Simulation summary

r²SCAN run on Sb2O2Se (space group No. 71) finished: density of states within about 0.2 eV of the Fermi energy = 0.044 states/eV per atom
r²SCAN run on Fe3Pd5 (space group No. 123), uniaxial [100] strain of -1.6% finished: density of states within about 0.2 eV of the Fermi energy = 0.570 states/eV per atom, spin polarization ratio near the Fermi energy = -55.13 %, maximum atom-resolved spin moment = 3.242 μ_B
LDA run on Mg4Pt3Al (space group No. 123) finished: density of states within about 0.2 eV of the Fermi energy = 0.317 states/eV per atom
PBEsol run on Ta5Mn2 (space group C2/m) finished: density of states within about 0.2 eV of the Fermi energy = 0.576 states/eV per atom, Hill-averaged shear modulus GH = 79.66 GPa, Hill Young's modulus EH = 214.4 GPa, Poisson's ratio (Hill) = 0.345, longitudinal acoustic velocity (polycrystalline average) = 4.670 km/s, speed of sound (shear waves, polycrystal) = 2.269 km/s
PBEsol run on Co4Ni4N (space group No. 139), under uniaxial strain of +3.6% in the [001] direction, other dimensions fixed finished: density of states within about 0.2 eV of the Fermi energy = 1.384 states/eV per atom, spin polarization ratio near the Fermi energy = -61.49 %, maximum atom-resolved spin moment = 1.320 μ_B, E_strain = 13.34 meV/atom, uniaxial stress (+ tensile, − compressive) = 11.57 GPa
r²SCAN run on InNi4 (space group Immm), on the lattice of PtNi4 finished: density of states within about 0.2 eV of the Fermi energy = 1.044 states/eV per atom, spin polarization ratio near the Fermi energy = -60.42 %, maximum atom-resolved spin moment = 0.631 μ_B
rSCAN run on C40 TaSi2 (space group No. 181) finished: density of states within about 0.2 eV of the Fermi energy = 0.330 states/eV per atom
optB86b-vdW run on ordered SiS1.5Se0.5 (space group No. 42), under 12 GPa pressure finished: density of states within about 0.2 eV of the Fermi energy = 0.369 states/eV per atom
PBEsol run on TiMoCo3Pt3 (space group No. 115), (001)-plane biaxial strain: -0.75% finished: density of states within about 0.2 eV of the Fermi energy = 0.943 states/eV per atom, spin polarization ratio near the Fermi energy = -40.53 %, maximum atom-resolved spin moment = 1.340 μ_B, E_strain = 1.905 meV/atom, half-trace of the in-plane stress tensor (compression negative) = -2.979 GPa
MS1 run on CdCuO2 (space group No. 122) finished: density of states within about 0.2 eV of the Fermi energy = 0.379 states/eV per atom, spin polarization ratio near the Fermi energy = -97.09 %, maximum atom-resolved spin moment = 0.635 μ_B
LDA (VWN) run on Co7Ag (space group No. 225), fixed Rh7Ag cell finished: density of states within about 0.2 eV of the Fermi energy = 1.635 states/eV per atom, spin polarization ratio near the Fermi energy = -78.81 %, maximum atom-resolved spin moment = 1.835 μ_B
r²SCAN run on GeSb2Te4 (space group No. 166), (0001)-plane biaxial strain: +4.5%, cell clamped out of plane finished: density of states within about 0.2 eV of the Fermi energy = 0.409 states/eV per atom, half-trace of the in-plane stress tensor (compression negative) = 3.912 GPa